Simulation summary

According to DFT-r2SCAN, Rh2CoAs [I4/mmm] (on the lattice of Rh2CoSb) has a net magnetization of 0.61 Bohr magnetons per atom.
At the DFT-r2SCAN level, RbMgCrBr6 [P312] shows a net magnetization of 0.33 Bohr magnetons per atom.
At the DFT-PBEsol level, CuPd₄CoW₂ [P4/mmm] shows a net magnetization of 0.32 Bohr magnetons per atom.
At the vdW-DF2 level, ZnFe₂Si [P4/mmm] shows a net magnetization of 0.34 Bohr magnetons per atom.
At the DFT-PBEsol level, ordered V₃Al₀.₅Ga₀.₅ [P4̄m2] (biaxial ε_∥ = -1.5%, (001) plane) shows a net magnetization of 0.00 Bohr magnetons per atom.
According to DFT (LDA), Fe₅Ca [P6/mmm] has a net magnetization of 1.91 Bohr magnetons per atom.
At the HISS level, Pd₃Au₄Mn₂ [C2/m] (fixed Mn₂Au₄Cu₃ cell) shows a net magnetization of 1.04 Bohr magnetons per atom.
At the DFT-PBEsol level, Co₇Ge [Fm3̄m] shows a net magnetization of 1.23 Bohr magnetons per atom.
According to PBEsol+SOC, V₂Er [P6/mmm] has a net magnetization of 0.81 Bohr magnetons per atom.
At the DFT-HSE06 level, CuAs₂O₆ [P1̄] (fixed CuV₂O₆ cell) shows a net magnetization of 0.11 Bohr magnetons per atom.
At the DFT-r2SCAN level, Ni₂Mn₃PtFe₂ [R3m] shows a net magnetization of 2.36 Bohr magnetons per atom.
At the DFT-HSE06 level, VTi₃O₈ [Immm] (biaxial ε_∥ = +0.75%, (100) plane) shows a net magnetization of 0.08 Bohr magnetons per atom.
At the DFT-HSE06 level, Cu₅Co₃ [Pmm2] shows a net magnetization of 0.74 Bohr magnetons per atom.
According to rVV10, VSn2PtSe8 [P3m1] (-0.8% uniaxial strain along [0001]) has a net magnetization of 0.11 Bohr magnetons per atom.
According to MVS, YMn2SnSi [I4mm] has a net magnetization of 0.00 Bohr magnetons per atom.
At the HSEsol level, Ga₂MnSbO₈ [Cmmm] (pressure: 10 GPa) shows a net magnetization of 0.17 Bohr magnetons per atom.
At the HSE12 level, CrCa₂O₃Br [P4/nmm] (remark: not the ground state) shows a net magnetization of 0.43 Bohr magnetons per atom.
According to DFT (LDA), V2TaNbO8 [Pnc2] (at 12 GPa) has a net magnetization of 0.29 Bohr magnetons per atom.
According to DFT-r2SCAN, Co₅Cr [Cmmm] has a net magnetization of 1.46 Bohr magnetons per atom.
According to TASK, ordered MoBr₃.₅Cl₀.₅ [Cm] has a net magnetization of 0.20 Bohr magnetons per atom.
At the DFT-HSE06 level, Ni₆PdCo₂ [C2/m] (remark: doubtful: the cell isn't fully relaxed) shows a net magnetization of 1.06 Bohr magnetons per atom.
According to WC, LiNi₂Mn [Fm3̄m] has a net magnetization of 1.02 Bohr magnetons per atom.
According to DFT-PBEsol, Cu3Au-type InNi₃ ([001]–[110] shear strain: +1.5%) has a net magnetization of 0.17 Bohr magnetons per atom.
At the DFT-PBEsol level, U4ReOsAl6 [P-3m1] (+1.5% uniaxial strain along [0001]) shows a net magnetization of 0.68 Bohr magnetons per atom.
According to DFT-HSE06, Fe₂Y₄Cd₃ [P2/m] (ferromagnetic) has a net magnetization of 0.37 Bohr magnetons per atom.
At the DFT-PBEsol level, Ni₅Si [Cmmm] (biaxial ε_∥ = +1.6%, (001) plane) shows a net magnetization of 0.11 Bohr magnetons per atom.
At the DFT-PBEsol level, PuSi₃ [P4/mmm] shows a net magnetization of 0.00 Bohr magnetons per atom.
At the DFT-r2SCAN level, Ni₃Rh₂ [Immm] (remark: doubtful) shows a net magnetization of 0.85 Bohr magnetons per atom.
According to DFT-HSE06, CoMoTa [I4mm] has a net magnetization of 0.82 Bohr magnetons per atom.
At the DFT-PBEsol level, NiCo₂Fe [I4̄m2] (biaxial ε_∥ = -1.6%, (001) plane) shows a net magnetization of 1.57 Bohr magnetons per atom.
At the HSEsol level, ordered SrMn₂Sn₀.₅Si₁.₅ [Amm2] shows a net magnetization of 1.49 Bohr magnetons per atom.
According to DFT-PBEsol, Cu₃Co₄ [I4/mmm] (under uniaxial strain of -2% in the [100] direction) has a net magnetization of 0.86 Bohr magnetons per atom.